Relaxed structures from a DFT study of a neutral Sn atom on Ga's site in H-covered GaN(000-1)

They can include metastable forms and reference structures, such as a clean host or a free molecule. Learned potentials proposed many of the starting structures, and made any amorphous part.

A slab (Ga59H27N63Sn), relaxed in r2SCAN+rVV10 with the first 45 atoms held:
150
Lattice="11.0051 0 0 -5.5026 9.5307 0 0 0 27.5" pbc="T T F"
H 3.243 0.852 6
H 8.646 2.382 6
H -0.883 3.12 6
H -2.26 4.028 6
H 3.143 5.559 6
H 4.619 6.297 6
H 3.243 7.205 6
H -2.359 8.736 6
H -0.883 9.474 6
N 3.668 0 6.337
N -1.834 3.177 6.337
N 3.668 6.354 6.337
H 9.171 0 6.707
H 0.917 1.588 6.707
H 6.42 1.588 6.707
H 3.668 3.177 6.707
H 0.917 4.765 6.707
H 6.42 4.765 6.707
H -1.834 6.354 6.707
H -4.585 7.942 6.707
H 0.917 7.942 6.707
Ga 3.668 0 8.277
Ga 9.171 0 8.277
Ga 0.917 1.588 8.277
Ga 6.42 1.588 8.277
Ga -1.834 3.177 8.277
Ga 3.668 3.177 8.277
Ga 0.917 4.765 8.277
Ga 6.42 4.765 8.277
Ga -1.834 6.354 8.277
Ga 3.668 6.354 8.277
Ga -4.585 7.942 8.277
Ga 0.917 7.942 8.277
N 1.834 0 8.915
N 7.337 0 8.915
N -0.917 1.588 8.915
N 4.586 1.588 8.915
N 1.834 3.177 8.915
N 7.337 3.177 8.915
N -0.917 4.765 8.915
N 4.585 4.765 8.915
N -3.668 6.354 8.915
N 1.834 6.354 8.915
N -0.917 7.942 8.915
N 4.585 7.942 8.915
Ga 1.837 0 10.862
Ga 7.336 0 10.85
Ga -0.918 1.591 10.863
Ga 4.584 1.586 10.862
Ga 1.834 3.177 10.85
Ga 7.339 3.177 10.862
Ga -0.918 4.763 10.862
Ga 4.584 4.768 10.863
Ga -3.668 6.353 10.85
Ga 1.837 6.354 10.862
Ga -0.918 7.944 10.862
Ga 4.584 7.94 10.862
N 3.668 0 11.511
N 9.172 0 11.505
N 0.917 1.587 11.509
N 6.419 1.59 11.507
N -1.834 3.177 11.512
N 3.669 3.177 11.505
N 0.917 4.766 11.507
N 6.419 4.764 11.506
N -1.833 6.353 11.505
N 3.668 6.354 11.512
N -4.586 7.943 11.505
N 0.917 7.941 11.506
Ga 6.421 1.591 13.449
Ga 3.67 3.177 13.445
Ga 0.918 4.769 13.448
Ga 6.421 4.763 13.449
Ga -1.834 6.353 13.446
Ga -4.585 7.942 13.446
Ga 0.918 7.94 13.449
Ga 3.668 9.529 13.445
Ga 3.669 0 13.452
Ga 0.918 1.588 13.451
Ga 9.168 3.179 13.454
Ga 3.666 6.354 13.454
N 1.834 0 14.105
N 7.338 0.001 14.094
N 4.584 1.589 14.1
N 10.087 1.587 14.1
N 1.836 3.178 14.099
N 7.337 3.177 14.105
N -0.916 4.766 14.099
N 4.585 4.764 14.096
N -3.667 6.355 14.095
N 1.834 6.354 14.105
N -0.918 7.942 14.096
N 4.587 7.945 14.1
Ga 7.321 0 16.034
Ga 4.59 1.58 16.039
Ga 10.07 1.595 16.034
Ga 1.837 3.196 16.033
Ga -0.911 4.756 16.039
Ga 4.593 4.779 16.035
Ga 7.331 6.348 16.034
Ga -0.91 7.944 16.035
Ga 4.59 7.934 16.039
Ga -3.658 9.512 16.043
Ga 7.33 3.176 16.054
Ga 1.837 6.358 16.053
N 0.913 1.594 16.689
N 6.413 1.581 16.697
N -1.829 3.176 16.704
N 3.67 3.179 16.702
N 0.915 4.76 16.705
N 6.416 4.773 16.693
N -1.833 6.351 16.693
N 3.677 6.355 16.696
N 0.912 7.949 16.693
N 6.419 7.935 16.704
N -1.828 9.527 16.704
N 3.664 9.529 16.702
Ga 3.724 3.207 18.617
Ga -1.829 6.347 18.612
Ga 3.616 9.498 18.617
Ga 6.452 1.654 18.655
Ga 9.052 3.206 18.657
Ga 6.456 4.704 18.651
Ga 0.953 4.884 18.657
Ga 3.597 6.359 18.655
Ga -4.55 7.945 18.654
Ga 0.954 7.88 18.65
Ga -1.853 9.502 18.654
Sn 0.954 1.526 18.791
N 4.58 1.586 19.241
N -0.91 4.755 19.241
N 4.606 4.797 19.246
N 7.348 6.33 19.244
N -0.9 7.921 19.243
N 4.593 7.947 19.241
N 1.799 9.53 19.246
N 9.948 1.585 19.333
N 7.309 3.181 19.302
N 1.909 3.298 19.334
N 1.847 6.381 19.303
N -3.594 9.404 19.393
H 4.577 1.601 20.262
H -0.922 4.775 20.262
H 4.598 4.777 20.267
H -3.641 6.334 20.265
H -0.911 7.908 20.264
H 4.58 7.957 20.263
H 1.821 9.524 20.267
H 9.867 1.577 20.353
H 1.955 3.365 20.354

A slab (Ga59H27N63Sn), relaxed in r2SCAN+rVV10 with the first 45 atoms held:
150
Lattice="11.0051 0 0 -5.5026 9.5307 0 0 0 27.5" pbc="T T F"
H 3.243 0.852 6
H 8.646 2.382 6
H -0.883 3.12 6
H -2.26 4.028 6
H 3.143 5.559 6
H 4.619 6.297 6
H 3.243 7.205 6
H -2.359 8.736 6
H -0.883 9.474 6
N 3.668 0 6.337
N -1.834 3.177 6.337
N 3.668 6.354 6.337
H 9.171 0 6.707
H 0.917 1.588 6.707
H 6.42 1.588 6.707
H 3.668 3.177 6.707
H 0.917 4.765 6.707
H 6.42 4.765 6.707
H -1.834 6.354 6.707
H -4.585 7.942 6.707
H 0.917 7.942 6.707
Ga 3.668 0 8.277
Ga 9.171 0 8.277
Ga 0.917 1.588 8.277
Ga 6.42 1.588 8.277
Ga -1.834 3.177 8.277
Ga 3.668 3.177 8.277
Ga 0.917 4.765 8.277
Ga 6.42 4.765 8.277
Ga -1.834 6.354 8.277
Ga 3.668 6.354 8.277
Ga -4.585 7.942 8.277
Ga 0.917 7.942 8.277
N 1.834 0 8.915
N 7.337 0 8.915
N -0.917 1.588 8.915
N 4.586 1.588 8.915
N 1.834 3.177 8.915
N 7.337 3.177 8.915
N -0.917 4.765 8.915
N 4.585 4.765 8.915
N -3.668 6.354 8.915
N 1.834 6.354 8.915
N -0.917 7.942 8.915
N 4.585 7.942 8.915
Ga 1.837 0 10.862
Ga 7.336 0 10.85
Ga -0.918 1.591 10.862
Ga 4.584 1.586 10.863
Ga 1.834 3.177 10.851
Ga 7.339 3.177 10.862
Ga -0.918 4.763 10.862
Ga 4.584 4.767 10.863
Ga -3.669 6.354 10.85
Ga 1.837 6.353 10.862
Ga -0.918 7.945 10.862
Ga 4.584 7.939 10.862
N 3.668 0.001 11.512
N 9.172 0 11.503
N 0.917 1.588 11.506
N 6.419 1.59 11.506
N -1.835 3.177 11.511
N 3.669 3.177 11.509
N 0.917 4.766 11.506
N 6.419 4.764 11.506
N -1.833 6.354 11.503
N 3.668 6.353 11.512
N -4.586 7.944 11.505
N 0.917 7.94 11.505
Ga 9.171 0 13.444
Ga 0.918 1.586 13.449
Ga 6.421 1.591 13.449
Ga 0.918 4.768 13.449
Ga 6.421 4.763 13.449
Ga -1.834 6.354 13.444
Ga -4.584 7.945 13.447
Ga 0.919 7.94 13.447
Ga 3.666 0 13.454
Ga 3.668 3.177 13.452
Ga 9.168 3.177 13.453
Ga 3.666 6.354 13.454
N 1.834 0.001 14.105
N 7.337 0 14.091
N -0.917 1.588 14.093
N 4.586 1.59 14.103
N 1.835 3.177 14.101
N 7.335 3.177 14.106
N -0.917 4.766 14.093
N 4.586 4.765 14.103
N -3.668 6.354 14.091
N 1.834 6.353 14.106
N -0.917 7.942 14.093
N 4.586 7.943 14.093
Ga -0.917 1.597 16.031
Ga 4.6 1.564 16.039
Ga 1.806 3.177 16.038
Ga -0.917 4.756 16.031
Ga 4.6 4.789 16.039
Ga 7.329 6.358 16.03
Ga -0.909 7.946 16.031
Ga 4.593 7.938 16.031
Ga 1.826 9.526 16.03
Ga 1.834 0 16.055
Ga 7.336 3.177 16.056
Ga 1.834 6.353 16.056
N 9.171 -0.001 16.682
N 0.909 1.593 16.7
N 6.419 1.578 16.701
N -1.828 3.176 16.692
N 3.668 3.176 16.704
N 0.909 4.76 16.701
N 6.419 4.775 16.701
N -1.835 6.353 16.682
N 3.677 6.358 16.701
N 0.914 7.948 16.692
N 6.416 7.936 16.692
N -1.826 9.526 16.7
Ga 9.172 0.001 18.598
Ga 9.097 3.177 18.649
Ga -1.834 6.355 18.598
Ga 0.954 7.879 18.649
Ga -4.548 8.008 18.649
Ga 0.906 1.492 18.654
Ga 6.511 1.627 18.655
Ga 6.511 4.728 18.655
Ga 0.905 4.864 18.655
Ga 3.591 6.414 18.655
Ga -1.912 9.472 18.654
Sn 3.669 3.177 18.791
N 10.061 1.586 19.238
N -0.946 4.77 19.238
N -3.651 6.379 19.238
N -0.906 7.917 19.238
N 4.598 7.97 19.238
N 1.853 9.508 19.238
N 1.836 0.003 19.288
N 4.677 1.431 19.332
N 1.652 3.177 19.331
N 7.336 3.178 19.288
N 4.678 4.925 19.332
N 1.835 6.354 19.288
H 10.051 1.567 20.258
H -0.957 4.789 20.258
H -3.63 6.379 20.259
H -0.918 7.9 20.258
H 4.588 7.988 20.258
H 1.874 9.508 20.258
H 4.696 1.396 20.355
H 1.613 3.176 20.354
H 4.697 4.959 20.355

A slab (Ga59H27N63Sn), relaxed in r2SCAN+rVV10 with the first 45 atoms held:
150
Lattice="11.0051 0 0 -5.5026 9.5307 0 0 0 27.5" pbc="T T F"
H 3.243 0.852 6
H 8.646 2.382 6
H -0.883 3.12 6
H -2.26 4.028 6
H 3.143 5.559 6
H 4.619 6.297 6
H 3.243 7.205 6
H -2.359 8.736 6
H -0.883 9.474 6
N 3.668 0 6.337
N -1.834 3.177 6.337
N 3.668 6.354 6.337
H 9.171 0 6.707
H 0.917 1.588 6.707
H 6.42 1.588 6.707
H 3.668 3.177 6.707
H 0.917 4.765 6.707
H 6.42 4.765 6.707
H -1.834 6.354 6.707
H -4.585 7.942 6.707
H 0.917 7.942 6.707
Ga 3.668 0 8.277
Ga 9.171 0 8.277
Ga 0.917 1.588 8.277
Ga 6.42 1.588 8.277
Ga -1.834 3.177 8.277
Ga 3.668 3.177 8.277
Ga 0.917 4.765 8.277
Ga 6.42 4.765 8.277
Ga -1.834 6.354 8.277
Ga 3.668 6.354 8.277
Ga -4.585 7.942 8.277
Ga 0.917 7.942 8.277
N 1.834 0 8.915
N 7.337 0 8.915
N -0.917 1.588 8.915
N 4.586 1.588 8.915
N 1.834 3.177 8.915
N 7.337 3.177 8.915
N -0.917 4.765 8.915
N 4.585 4.765 8.915
N -3.668 6.354 8.915
N 1.834 6.354 8.915
N -0.917 7.942 8.915
N 4.585 7.942 8.915
Ga 1.834 3.177 10.85
Ga 7.336 0 10.853
Ga 4.588 1.581 10.86
Ga 10.081 1.59 10.86
Ga 7.339 3.177 10.865
Ga -0.925 4.764 10.86
Ga 4.588 4.773 10.86
Ga -3.669 6.354 10.853
Ga 1.839 6.36 10.859
Ga -0.918 7.945 10.865
Ga 4.584 7.94 10.865
Ga -3.664 9.525 10.859
N 3.668 0.001 11.519
N 0.914 1.582 11.495
N 6.42 1.589 11.512
N -1.834 3.177 11.517
N 3.676 3.177 11.493
N 0.914 4.772 11.494
N 6.42 4.764 11.512
N -1.834 6.355 11.51
N 3.668 6.353 11.519
N -4.586 7.942 11.512
N 0.916 7.942 11.512
N 3.669 9.529 11.51
Ga 0.9 1.554 13.424
Ga 3.707 3.178 13.421
Ga 0.9 4.801 13.423
Ga 3.667 0.001 13.463
Ga 6.428 1.591 13.458
Ga 9.168 3.178 13.462
Ga 6.428 4.764 13.458
Ga -1.838 6.361 13.453
Ga 3.667 6.354 13.464
Ga 0.916 7.947 13.457
Ga 6.418 7.939 13.457
Ga 3.665 9.525 13.453
N 1.836 3.178 14.008
N 1.832 0 14.12
N 7.338 0.001 14.108
N 4.587 1.592 14.113
N 10.088 1.586 14.109
N 7.339 3.178 14.119
N -0.917 4.77 14.109
N 4.587 4.764 14.113
N -3.667 6.355 14.108
N 1.832 6.355 14.12
N -0.918 7.944 14.111
N 4.585 7.942 14.111
Ga 4.631 1.554 16.058
Ga 10.048 1.574 16.052
Sn 1.828 3.177 16.068
Ga 7.339 3.177 16.076
Ga -0.957 4.78 16.053
Ga 4.631 4.8 16.058
Ga 1.837 6.401 16.075
Ga 7.328 6.355 16.054
Ga 4.59 7.932 16.057
Ga -0.912 7.952 16.057
Ga -3.665 9.483 16.075
Ga 1.826 9.53 16.054
N 3.674 0.004 16.717
N 6.436 1.579 16.72
N -1.82 3.177 16.713
N 6.435 4.775 16.72
N 3.674 6.349 16.718
N -1.844 6.369 16.716
N 6.409 7.919 16.721
N 0.907 7.964 16.721
N 3.659 9.515 16.716
N 0.861 1.509 16.764
N 3.769 3.177 16.769
N 0.861 4.844 16.765
Ga -1.835 6.359 18.639
Ga 3.668 9.527 18.64
Ga 0.943 1.498 18.749
Ga 6.468 1.651 18.684
Ga 3.704 3.178 18.71
Ga 9.099 3.178 18.68
Ga 6.468 4.704 18.684
Ga 0.944 4.857 18.75
Ga 3.601 6.358 18.685
Ga 0.956 7.888 18.685
Ga -4.546 7.999 18.685
Ga -1.902 9.528 18.685
N 7.339 0.002 19.266
N 4.601 1.572 19.285
N 10.079 1.59 19.282
N 1.835 3.178 19.263
N 7.342 3.178 19.309
N -0.926 4.766 19.281
N 4.602 4.784 19.286
N -3.666 6.354 19.266
N 1.847 6.374 19.331
N -0.911 7.944 19.261
N 4.592 7.943 19.261
N -3.656 9.513 19.331
H 7.359 0.001 20.287
H 4.61 1.558 20.307
H 10.031 1.576 20.302
H 1.849 3.176 20.287
H -0.976 4.779 20.302
H 4.61 4.797 20.307
H -3.646 6.355 20.287
H -0.924 7.928 20.282
H 4.579 7.958 20.283

A slab (Ga59H27N63Sn), relaxed in r2SCAN+rVV10 with the first 45 atoms held:
150
Lattice="11.0051 0 0 -5.5026 9.5307 0 0 0 27.5" pbc="T T F"
H 3.243 0.852 6
H 8.646 2.382 6
H -0.883 3.12 6
H -2.26 4.028 6
H 3.143 5.559 6
H 4.619 6.297 6
H 3.243 7.205 6
H -2.359 8.736 6
H -0.883 9.474 6
N 3.668 0 6.337
N -1.834 3.177 6.337
N 3.668 6.354 6.337
H 9.171 0 6.707
H 0.917 1.588 6.707
H 6.42 1.588 6.707
H 3.668 3.177 6.707
H 0.917 4.765 6.707
H 6.42 4.765 6.707
H -1.834 6.354 6.707
H -4.585 7.942 6.707
H 0.917 7.942 6.707
Ga 3.668 0 8.277
Ga 9.171 0 8.277
Ga 0.917 1.588 8.277
Ga 6.42 1.588 8.277
Ga -1.834 3.177 8.277
Ga 3.668 3.177 8.277
Ga 0.917 4.765 8.277
Ga 6.42 4.765 8.277
Ga -1.834 6.354 8.277
Ga 3.668 6.354 8.277
Ga -4.585 7.942 8.277
Ga 0.917 7.942 8.277
N 1.834 0 8.915
N 7.337 0 8.915
N -0.917 1.588 8.915
N 4.586 1.588 8.915
N 1.834 3.177 8.915
N 7.337 3.177 8.915
N -0.917 4.765 8.915
N 4.585 4.765 8.915
N -3.668 6.354 8.915
N 1.834 6.354 8.915
N -0.917 7.942 8.915
N 4.585 7.942 8.915
Ga 1.835 3.181 10.849
Ga 7.338 6.349 10.849
Ga 1.837 0 10.862
Ga 7.336 0 10.852
Ga 4.587 1.589 10.861
Ga 10.082 1.592 10.861
Ga 7.339 3.177 10.863
Ga -0.918 4.763 10.864
Ga 4.584 4.768 10.864
Ga 1.837 6.354 10.863
Ga -0.915 7.941 10.861
Ga 4.58 7.939 10.861
N 3.672 0 11.506
N 9.172 0 11.509
N 0.915 1.59 11.5
N 6.42 1.589 11.51
N -1.835 3.177 11.516
N 3.669 3.176 11.509
N 0.916 4.767 11.51
N 6.418 4.763 11.51
N -1.834 6.354 11.509
N 3.668 6.353 11.516
N 0.917 7.941 11.51
N 6.417 7.94 11.5
Ga 3.697 0 13.437
Ga 0.903 1.613 13.432
Ga 6.406 7.918 13.432
Ga 9.17 0 13.452
Ga 6.428 1.591 13.454
Ga 3.669 3.178 13.452
Ga 9.165 3.183 13.459
Ga 0.915 4.774 13.454
Ga 6.418 4.757 13.454
Ga 3.663 6.348 13.459
Ga -1.834 6.353 13.452
Ga 0.925 7.94 13.454
N 1.834 0.001 14.051
N 7.34 0 14.107
N -0.918 1.59 14.108
N 4.588 1.59 14.108
N 1.834 3.18 14.106
N 7.336 3.177 14.115
N -0.918 4.769 14.108
N 4.584 4.763 14.108
N -3.668 6.352 14.106
N 1.834 6.354 14.115
N -0.915 7.941 14.108
N 4.584 7.942 14.108
Ga 4.634 1.608 16.049
Ga 10.046 1.62 16.049
Ga 1.827 3.228 16.048
Ga 7.329 6.301 16.048
Ga -0.869 7.921 16.049
Ga 4.543 7.91 16.05
Sn 1.834 0 16.131
Ga 7.331 -0.001 16.053
Ga 7.336 3.176 16.07
Ga -0.915 4.76 16.054
Ga 4.588 4.769 16.054
Ga 1.834 6.353 16.07
N 9.178 -0.001 16.711
N 6.436 1.583 16.717
N -1.84 3.194 16.716
N 3.663 3.169 16.711
N 0.904 4.777 16.717
N 6.406 4.752 16.717
N 3.663 6.335 16.717
N -1.839 6.36 16.711
N 0.934 7.946 16.717
N 3.792 -0.001 16.76
N 0.855 1.695 16.76
N 6.357 7.834 16.76
Ga 9.168 0 18.637
Ga 3.67 3.18 18.637
Ga -1.833 6.351 18.637
Ga 3.644 0 18.74
Ga 0.929 1.568 18.741
Ga 6.466 1.655 18.681
Ga 9.09 3.184 18.681
Ga 6.454 4.692 18.681
Ga 0.951 4.839 18.681
Ga 3.588 6.346 18.681
Ga 0.964 7.876 18.681
Ga -4.573 7.963 18.74
N 1.834 0 19.191
N 7.333 0 19.258
N 4.598 1.601 19.283
N 10.071 1.594 19.283
N 1.839 3.194 19.283
N 7.337 3.177 19.32
N -0.915 4.762 19.258
N 4.587 4.769 19.259
N 7.341 6.337 19.283
N 1.834 6.354 19.32
N -0.904 7.93 19.283
N 4.568 7.937 19.283
H 7.354 0 20.28
H 10.021 1.581 20.303
H 4.613 1.65 20.304
H 1.874 3.232 20.304
H -0.926 4.78 20.279
H 4.577 4.751 20.28
H -3.628 6.299 20.304
H -0.89 7.881 20.303
H 4.518 7.95 20.303

A slab (Ga59H27N63Sn), relaxed in r2SCAN+rVV10 with the first 45 atoms held:
150
Lattice="11.0051 0 0 -5.5026 9.5307 0 0 0 27.5" pbc="T T F"
H 3.243 0.852 6
H 8.646 2.382 6
H -0.883 3.12 6
H -2.26 4.028 6
H 3.143 5.559 6
H 4.619 6.297 6
H 3.243 7.205 6
H -2.359 8.736 6
H -0.883 9.474 6
N 3.668 0 6.337
N -1.834 3.177 6.337
N 3.668 6.354 6.337
H 9.171 0 6.707
H 0.917 1.588 6.707
H 6.42 1.588 6.707
H 3.668 3.177 6.707
H 0.917 4.765 6.707
H 6.42 4.765 6.707
H -1.834 6.354 6.707
H -4.585 7.942 6.707
H 0.917 7.942 6.707
Ga 3.668 0 8.277
Ga 9.171 0 8.277
Ga 0.917 1.588 8.277
Ga 6.42 1.588 8.277
Ga -1.834 3.177 8.277
Ga 3.668 3.177 8.277
Ga 0.917 4.765 8.277
Ga 6.42 4.765 8.277
Ga -1.834 6.354 8.277
Ga 3.668 6.354 8.277
Ga -4.585 7.942 8.277
Ga 0.917 7.942 8.277
N 1.834 0 8.915
N 7.337 0 8.915
N -0.917 1.588 8.915
N 4.586 1.588 8.915
N 1.834 3.177 8.915
N 7.337 3.177 8.915
N -0.917 4.765 8.915
N 4.585 4.765 8.915
N -3.668 6.354 8.915
N 1.834 6.354 8.915
N -0.917 7.942 8.915
N 4.585 7.942 8.915
Ga 10.05 1.59 10.846
Ga 1.851 3.207 10.835
Ga -3.648 9.499 10.846
Ga 4.586 1.585 10.867
Ga 7.331 3.177 10.867
Ga -0.92 4.764 10.867
Ga 4.588 4.774 10.867
Ga 7.339 6.347 10.855
Ga 1.839 6.36 10.866
Ga -0.914 7.938 10.867
Ga 4.583 7.938 10.867
Ga 1.826 9.53 10.854
N 0.916 1.586 11.429
N 6.417 1.589 11.518
N 3.671 3.178 11.517
N 9.167 3.177 11.524
N 0.917 4.769 11.518
N 6.419 4.764 11.517
N -1.833 6.352 11.516
N 3.668 6.355 11.524
N 0.916 7.94 11.517
N 6.419 7.94 11.519
N -1.833 9.528 11.524
N 3.666 9.529 11.516
Sn 0.919 1.586 13.49
Ga 6.419 1.591 13.47
Ga 3.716 3.2 13.463
Ga 9.126 3.207 13.472
Ga 0.913 4.82 13.467
Ga 6.421 4.764 13.468
Ga -1.833 6.352 13.467
Ga 3.667 6.356 13.475
Ga 0.918 7.941 13.468
Ga 6.416 7.893 13.467
Ga -1.789 9.509 13.472
Ga 3.625 9.501 13.463
N 4.58 1.591 14.119
N 7.317 3.18 14.131
N -0.915 4.763 14.118
N 4.597 4.781 14.122
N -3.659 6.337 14.12
N 1.842 6.372 14.131
N -0.906 7.926 14.122
N 4.588 7.949 14.118
N 1.816 9.53 14.121
N 9.984 1.587 14.154
N 1.888 3.269 14.153
N -3.617 9.441 14.166
Ga 4.592 1.581 16.074
Ga 10.061 1.597 16.118
Ga 1.84 3.205 16.118
Ga 7.329 3.179 16.094
Ga -0.914 4.76 16.074
Ga 4.594 4.779 16.075
Ga 7.329 6.347 16.073
Ga 1.835 6.361 16.095
Ga -0.907 7.945 16.074
Ga 4.588 7.933 16.074
Ga -3.654 9.504 16.144
Ga 1.817 9.53 16.074
N 0.912 1.597 16.693
N 6.415 1.582 16.724
N -1.835 3.188 16.733
N 3.679 3.179 16.732
N 0.907 4.771 16.733
N 6.415 4.772 16.728
N -1.835 6.354 16.721
N 3.675 6.354 16.724
N 0.913 7.95 16.728
N 6.41 7.922 16.733
N -1.813 9.529 16.732
N 3.66 9.522 16.732
Ga -1.835 6.355 18.646
Ga 3.604 0 18.699
Ga 0.952 1.528 18.68
Ga 6.457 1.654 18.69
Ga 3.676 3.179 18.658
Ga 9.091 3.184 18.7
Ga 6.456 4.703 18.692
Ga 0.95 4.838 18.7
Ga 3.593 6.354 18.69
Ga 0.954 7.88 18.692
Ga -4.554 7.998 18.699
Ga 3.663 9.525 18.658
N 1.833 0.003 19.294
N 7.33 0.002 19.274
N -0.916 1.592 19.26
N 4.59 1.587 19.278
N 1.83 3.178 19.261
N 7.332 3.178 19.323
N -0.918 4.767 19.277
N 4.588 4.772 19.274
N 1.836 6.358 19.323
N 7.336 6.352 19.274
N -0.915 7.943 19.274
N 4.585 7.938 19.278
H 7.344 0.003 20.295
H 4.587 1.604 20.299
H 10.092 1.576 20.282
H 1.843 3.168 20.282
H -0.931 4.789 20.298
H 4.58 4.761 20.295
H -3.646 6.347 20.295
H -0.922 7.92 20.294
H 4.571 7.949 20.299

A slab (Ga59H27N63Sn), relaxed in r2SCAN+rVV10 with the first 45 atoms held:
150
Lattice="11.0051 0 0 -5.5026 9.5307 0 0 0 27.5" pbc="T T F"
H 3.243 0.852 6
H 8.646 2.382 6
H -0.883 3.12 6
H -2.26 4.028 6
H 3.143 5.559 6
H 4.619 6.297 6
H 3.243 7.205 6
H -2.359 8.736 6
H -0.883 9.474 6
N 3.668 0 6.337
N -1.834 3.177 6.337
N 3.668 6.354 6.337
H 9.171 0 6.707
H 0.917 1.588 6.707
H 6.42 1.588 6.707
H 3.668 3.177 6.707
H 0.917 4.765 6.707
H 6.42 4.765 6.707
H -1.834 6.354 6.707
H -4.585 7.942 6.707
H 0.917 7.942 6.707
Ga 3.668 0 8.277
Ga 9.171 0 8.277
Ga 0.917 1.588 8.277
Ga 6.42 1.588 8.277
Ga -1.834 3.177 8.277
Ga 3.668 3.177 8.277
Ga 0.917 4.765 8.277
Ga 6.42 4.765 8.277
Ga -1.834 6.354 8.277
Ga 3.668 6.354 8.277
Ga -4.585 7.942 8.277
Ga 0.917 7.942 8.277
N 1.834 0 8.915
N 7.337 0 8.915
N -0.917 1.588 8.915
N 4.586 1.588 8.915
N 1.834 3.177 8.915
N 7.337 3.177 8.915
N -0.917 4.765 8.915
N 4.585 4.765 8.915
N -3.668 6.354 8.915
N 1.834 6.354 8.915
N -0.917 7.942 8.915
N 4.585 7.942 8.915
Ga 4.603 1.554 10.846
Ga 1.798 3.176 10.835
Ga 4.603 4.799 10.846
Ga 10.079 1.59 10.867
Ga 7.341 3.177 10.867
Ga -0.926 4.763 10.867
Ga -3.665 6.36 10.855
Ga 1.836 6.355 10.867
Ga -0.915 7.938 10.867
Ga 4.587 7.946 10.867
Ga -3.667 9.529 10.867
Ga 1.838 9.524 10.855
N 3.67 3.176 11.426
N 9.172 -0.001 11.515
N 0.914 1.586 11.519
N 6.421 1.587 11.519
N 9.169 3.176 11.524
N 0.914 4.767 11.519
N 6.421 4.766 11.519
N -1.833 6.353 11.515
N 3.668 6.356 11.524
N -4.585 7.944 11.518
N 0.917 7.939 11.518
N -1.835 9.527 11.524
Ga 9.171 0.001 13.466
Ga 0.875 1.556 13.467
Ga 6.469 1.57 13.467
Sn 3.669 3.178 13.485
Ga 9.167 3.177 13.476
Ga 0.876 4.799 13.467
Ga 6.469 4.786 13.467
Ga -1.834 6.355 13.466
Ga 3.661 6.407 13.473
Ga -4.583 7.947 13.47
Ga 0.919 7.939 13.471
Ga -1.842 9.479 13.472
N 1.837 0.005 14.128
N 10.069 1.586 14.123
N 7.331 3.178 14.128
N -0.936 4.77 14.123
N -3.656 6.371 14.121
N 1.836 6.35 14.128
N -0.909 7.925 14.123
N 4.594 7.962 14.123
N 1.847 9.516 14.121
N 4.637 1.502 14.155
N 1.731 3.177 14.154
N 4.638 4.855 14.155
Ga -0.92 1.595 16.075
Ga 4.606 1.554 16.12
Ga 1.793 3.177 16.119
Ga 7.338 3.177 16.095
Ga -0.92 4.759 16.075
Ga 4.606 4.801 16.12
Ga 1.833 6.356 16.095
Ga 7.332 6.36 16.074
Ga -0.91 7.943 16.075
Ga 4.592 7.942 16.075
Ga -3.67 9.529 16.095
Ga 1.83 9.525 16.074
N 9.17 0 16.725
N 0.904 1.586 16.734
N 6.428 1.579 16.734
N -1.827 3.177 16.724
N 3.668 3.177 16.696
N 0.904 4.768 16.734
N 6.428 4.775 16.734
N -1.835 6.354 16.725
N 3.672 6.366 16.734
N 0.913 7.949 16.725
N 6.416 7.936 16.725
N -1.831 9.519 16.733
Ga 9.171 0.001 18.649
Ga 3.668 3.178 18.637
Ga -1.834 6.354 18.649
Ga 0.95 1.518 18.702
Ga 6.464 1.652 18.701
Ga 9.098 3.177 18.691
Ga 6.465 4.702 18.702
Ga 0.95 4.836 18.702
Ga 3.591 6.361 18.702
Ga 0.954 7.88 18.691
Ga -4.549 8.006 18.691
Ga -1.911 9.524 18.701
N -0.918 1.592 19.273
N 4.586 1.587 19.261
N 1.832 3.177 19.262
N 7.341 3.177 19.327
N -0.919 4.764 19.273
N 4.586 4.768 19.261
N -3.67 6.357 19.274
N 1.832 6.358 19.327
N -0.914 7.943 19.273
N 4.588 7.943 19.273
N -3.67 9.528 19.327
N 1.833 9.529 19.273
H 4.572 1.613 20.282
H 10.07 1.576 20.294
H 1.863 3.177 20.283
H 4.571 4.741 20.283
H -0.935 4.779 20.294
H -3.648 6.364 20.295
H -0.921 7.922 20.294
H 4.583 7.965 20.294
H 1.854 9.524 20.294
